Simulation summary

[r2SCAN+D3(BJ)] monoclinic C3H2F6O4S2 (space group P21), under an applied pressure of 2 GPa: effective mass of electrons = 3.39 m_0
[HSE06] tetragonal Rb2InH5 (space group P4/mmm): effective mass of electrons = 0.40 m_0
[r2SCAN] NaYbO2 (space group R-3m): effective mass of electrons = 0.40 m_0
[r2SCAN+D3(BJ)] Al2PAs (space group R-3m): effective mass of electrons = 0.22 m_0